## H–Si(100)(2×1) with one Si–H bond per dimer atom, O atom (in CH3O2; bonded to C, and to Si of the surface) of reacted HCOOH (turned into CH3O2 (with H from the slab, on Si)), adsorbed at an areal density of 0.85/nm²
r2SCAN ΔSCF on r2SCAN+rVV10 geometries results
remark: not checked against measurements; other products may be lower
O 1s core-level shift (CLS) from the line of O bound to C in gas-phase HCOOH: -2.39 eV
initial-state term of ΔE$_B$(O 1s) relative to O attached to C in HCOOH gas: 0.30 eV
screening contribution to the O 1s binding energy shift with respect to O bound to C in gaseous HCOOH: -2.69 eV

## alpha-quartz silicon(IV) oxide [P3$_2$21, trigonal], As$_\text{Si}$-Hf$_\text{Si}$ associate, charge +1, atom: O with 1 As at 1.67 Å and 1 Hf at 1.99 Å, 1.7 Å from the defect
HSE06 ΔSCF on r2SCAN geometries results
remark: such values missed their lab check
change in oxygen 1s binding energy from its perfect-crystal value: 1.36 eV

## gaseous CrOBr⁻, quintet, anion of: bromooxochromium
ωB97X-D3(BJ) results
Cr–O distance: 1.652 Å
Cr–Br distance: 2.462 Å
angle Br-Cr-O: 141 degrees

## glassy InGaZnO$_4$, O atom (bonded to 1 Ga and 2 Zn; 3.74 Å from the defect) at an O vacancy (charge 0; the missing O was bonded to 1 Ga and 2 Zn; nearest metals Zn at 1.8 Å, Zn at 2.4 Å, Ga at 3.5 Å, Zn at 3.6 Å and Zn at 3.6 Å)
r2SCAN meta-GGA results
remark: not checked against measurements; a learned potential made the glass; it may ionize in a larger cell; includes a lasting rearrangement of the glass; with the core hole its sign may differ
ΔE$_B$(O 1s, initial state) with respect to the pristine-film O average: -0.63 eV
initial-state oxygen 1s core-electron binding energy minus that of the same atom without the defect: -0.25 eV

## the reactant complex of the gas-phase reaction Si(CH3)3(NHSi(CH3)3) + Si(O)(OSiH3)2 → Si(CH3)3(NHSi(OSiH3)2(OSi(CH3)3)), singlet; second reactant: a molecular model of a silanone, which is an Si=O; surface modeled: silica
ωB97X-D3(BJ) results
d(Si–N) for the bond broken by the reaction: 1.85 Å
Si–N Mayer BO (bond cleaved in the reaction): 0.79
Si–O distance (bond formed in the reaction): 3.06 Å
Mayer bond order of the new Si–O bond made by the reaction: 0.06
Si–N distance (bond formed in the reaction): 1.88 Å
Mayer bond order of the new Si–N bond made by the reaction: 0.73

## a-InZnO (In:Zn = 5:1), In atom (bonded to 7 O; to 6 O without the defect; 3.19 Å from the defect) at an O vacancy holding one H (charge -1; as H on metal; the missing O was bonded to 3 In; nearest metals In at 1.9 Å, In at 2.0 Å, In at 2.4 Å, In at 2.7 Å and Zn at 4.0 Å)
r2SCAN meta-GGA results
remark: such values missed their lab check, which had only other elements; a learned potential made the glass; the structure isn't a minimum in HSE06; it may ionize in a larger cell; metals trap two of the electrons, and in HSE06 such forms are almost never as stable as charge +1
¹¹⁵In quadrupole coupling C_Q (eQV_zz/h): 214 MHz
η (EFG): 0.54

## elementary step TiHNCl* → TiHN* + Cl* at the N/Ti-terminated (100) surface of TiN
rev-vdW-DF2 results
remark: this method missed its lab check
forward activation barrier from the adsorbed reactant: 1.35 eV

## C54 TiSi$_2$ with Sb substituted on Si sites at the (113) twin boundary, most stable site, one solute atom per 0.72 nm², with a the shortest axis and c the longest
r2SCAN meta-GGA results
distance between the antimony solute and its closest titanium neighbor: 2.77 Å
distance between the antimony solute and its closest silicon neighbor: 2.79 Å
Bader charge on the Sb solute atom: -0.43 e
Voronoi cell volume of the Sb solute: 17.4 Å3

## hydroxylated m-HfO$_2$(-111) slab with 2.3 singly coordinated and 2.3 bridge-bonded OH groups per nm² of surface, surface O atom (bonded to H and 2 Hf, and to Mo of the adsorbate; donating an H bond to O; 0.5 Å below the adsorbate-free surface's top heavy atom) beside the adsorbed product of the step Mo(CO)6 → Mo(CO)5* + CO, adsorbed at an areal density of 0.76/nm²
r2SCAN ΔSCF on r2SCAN+rVV10 geometries results
remark: its lab check passed, but had no case like this; the product may have lower forms
O 1s XPS peak position on a binding-energy scale zeroed at the adsorbate-free surface's vacuum level and calibrated with one measured line: 536.52 eV
XPS chemical shift of O 1s from the substrate component: 1.32 eV
initial-state contribution to the O 1s core-level shift relative to the substrate peak: 0.84 eV
core-hole screening contribution to the O 1s BE shift relative to the substrate signal: 0.48 eV

## COOH on Cp-precovered Ru(0001) (1.9 Cp/nm²), A = 1.59 nm²
rev-vdW-DF2 results
q$_{Bader}$(ads): -0.53 e
work function shift upon adsorption: -0.13 eV
harmonic ν$_{max}$ of the adsorbate: 3481 cm^-1

## Mo [Im-3m], Sb on Mo's site at the coherent twin boundary on (112)
r2SCAN meta-GGA results
remark: not checked against measurements
E$_{seg}$ at the site nearest the fault plane, negative for binding: -0.283 eV

## Y-doped wurtzite GaN with Y on 33.3% of cation sites, σ = 0, Ga$_{32}$Y$_{16}$N$_{48}$ SQS (one configuration), homogeneous P reversal, wurtzite → h-BN-like → inverted wurtzite
r2SCAN+rVV10 results
remark: not checked against measurements
transition-state energy for polarization switching, relative to the initial polar state: 250.4 meV per formula unit
energy of the switched state referenced to the as-built state, dopants staying on the same sites: 0.1 meV per formula unit

## monoclinic zirconium(IV) oxide, point defect N$_\text{i}$, charge -2, spin 1/2, about C1 symmetry, nucleus: O with 3 Zr at 2.04 to 2.15 Å, 2.51 Å from the atom with the most spin
r2SCAN on HSE06 geometries results
remark: this charge is never the stable one; in a test radical the isotropic part was over 25% off the all-electron value
¹⁷O A$_{iso}$: -14.6 MHz
¹⁷O dipolar hyperfine coupling T (A∥ = a$_{iso}$ + 2T): -7.91 MHz